DFT results

MoCl$_5$ on the aminated (001) surface of monoclinic HfO$_2$, carrying 3.8 bridging NH$_2$ and 3.8 bridging OH groups per nm², coverage 0.95 per nm², intact / RPBE-D3//r2SCAN+rVV10 (remark: not checked against measurements; partly dissociated, with a bond stretched by over 18%; the surface is metastable, as it has a lower form) / adsorption energy (negative if bound) -1.37 eV